Calculated properties

formula, space group, case, theory, remark, result
Ga3Al5PAs7, "R3m, No. 160", under 1.5 GPa pressure, HSE06, -, calculated min. direct gap 2.199 eV
NiPt3Te4, "Fmmm, No. 69", -, HSE06, -, average DOS within approximately ±0.2 eV of the Fermi level 0.054 states/eV per atom
Ni3Fe, "I4/mmm, No. 139", -, PBEsol, -, bulk elastic modulus 225 GPa
Hf7Te, "Fm-3m, No. 225", -, PBEsol, -, average DOS within approximately ±0.2 eV of the Fermi level 1.120 states/eV per atom; Hill-averaged shear modulus GH 50.61 GPa; isotropic Young's modulus in the Voigt–Reuss–Hill (VRH) scheme 132.4 GPa; c11 153.3 GPa; c12 96.15 GPa; c44 74.22 GPa
In2Si2O7, "C2/m, No. 12", under biaxial strain of -1.5% in the (010) plane, AK13, -, electron effective mass 0.48 m0
NaTaO2, P63/mmc, -, RPA@r2SCAN, doubtful: it includes the strain energy of another functional's geometry, ΔEf -2.43 eV atom⁻¹
Pt2CoAl3, P4/mmm, -, HSE06, -, average DOS within approximately ±0.2 eV of the Fermi level 0.215 states/eV per atom
Fe7Ni5, "Pmm2, No. 25", -, EAM (force field), -, bulk elastic modulus 139 GPa
Fe4STe3, "P4mm, No. 99", -, vdW-DF-cx, -, net spin moment 1.07 μB per atom
TaMn2In, "P4/mmm, No. 123", FM, LDA, -, net spin moment 0.51 μB per atom
MnFeNi6, P4/mmm, at 8 GPa, PBEsol, -, lattice constant a 3.456 Å; lattice constant c 13.86 Å; ρ_calc 9.287 g/cm^3; average nearest-neighbour interatomic distance 2.434 Å; smallest first-neighbour distance of nickel 2.424 Å; largest Ni–ligand distance in the first coordination shell 2.471 Å
TaNb2VO10, "Cm, No. 8", under 6 GPa pressure, PET-OMAD-S+D3(BJ) (machine-learned potential), -, V/N 11.6 Å³/atom